Task: estimate the mBJ result for Ag3AsSe3 (R3c) (+0.75% biaxial strain in the (0001) plane).
Answer: harmonic mean of the directional hole effective masses 0.387 m_0

Q: What does AM05 give for spinel cadmium indate (+2.4% biaxial strain in the (001) plane) (remark: doubtful)?
A: The harmonic mean of the directional hole effective masses is 3.008 m_0.

Q: What does GGA-PBEsol give for Hf2SnGeO8 (Cmmm) (+1% biaxial strain in the (001) plane, other dimensions held)?
A: The harmonic mean of the directional hole effective masses is 1.763 m_0, the total energy per atom referenced to zero strain is 2.881 meV atom⁻¹ and the average of the two in-plane principal stresses (tension taken as positive) is 4.357 GPa.

Task: estimate the AM05 result for ScSnSe2I (I-4m2).
Answer: harmonic mean of the directional hole effective masses 0.209 m_0